First-principles data

crystal & symmetry & case & theory & remark & result \\
\hline
Ba3Sr & Cmcm & (001) surface, 13.7 Å film & HSE12s & doubtful: it includes the strain energy of another functional's geometry & E_surf 0.32 J m⁻² \\
paratellurite (tellurium dioxide) & - & Ir(Te) defect, 1 in 8 & PBEsol & - & total spin magnetic moment of the cell 1 μB; largest on-site spin moment 0.466 μB \\
B4FeMn3 & Pm & - & r2SCAN+SOC & - & magnetic moment 1.03 Bohr magnetons per atom \\
MgO3Zn2 & Pmn21 & Mg(Zn)× defect (site 2 of 2), 48-atom cell, from the pure elements & PBEsol & - & ΔEf -2.33 eV \\
Ba2O6RuTi & P4/mmm & N(O) defect (next to 2 Ru), 1 in 18 & HSE06 & - & electronic DOS in a window of about ±0.4 eV centered on the Fermi energy 0.140 states/eV per atom \\
Br3HgRb & C2/m & (001) slab, 5.1 Å film & PET-OMat-S (machine-learned potential) & - & E_surf 0.03 J m⁻² \\
AlPdRhZn & P4mm & (110) slab, 10.7 Å film & HSE12s & - & electronic DOS in a window of about ±0.2 eV centered on the Fermi energy 0.290 states/eV per atom \\
Ge2MnPdSr & I-4m2 & (100) slab, 8.5 Å film & r2SCAN & - & magnetic moment 0.68 Bohr magnetons per atom \\
PdAuAl4 & P4/mmm & (101) surface, 10.3 Å film & r2SCAN & - & mean nearest-neighbour (NN) spacing 2.515 angstrom; geometric slab thickness excluding atomic radii 7.973 angstrom; shortest interatomic distance 2.485 angstrom \\
SSeTe2Zn4 & Cm & - & r2SCAN & - & bulk modulus K 59 GPa \\
1T-titanium diselenide & - & Au(Ti) defect, 1 in 9 & rVV10 & - & electronic DOS in a window of about ±0.4 eV centered on the Fermi energy 0.454 states/eV per atom \\
Nb2WS6 & C2/m & sheet, 1 layer & rVV10 & - & E_f -0.89 eV atom⁻¹ \\
AlGaSSe2 & Cc & (010) slab, 23.0 Å film & rMS-RPBEl & - & ionization potential (IP) 5.96 eV \\
wurtzite magnesium selenide & P63mc & Ga(Mg) defect, 1 in 24 & PBEsol & doubtful: the moment doesn't fit the electron count, so bands are partly filled on this k-mesh & total spin magnetic moment of the cell 0.750 μB; largest on-site spin moment 0.186 μB \\
Hf2S5Te3Zr2 & P1 & Va(S)× defect (site 2 of 5), 24-atom cell & r2SCAN+D3(BJ) & - & average outward displacement of the defect's nearest neighbors 0.098 angstrom; largest displacement magnitude among host-lattice atoms 0.114 angstrom \\
germanium carbide & P-6m2 & (11-20) slab, 6.4 Å film & SG4 & - & electron work function 4.56 eV \\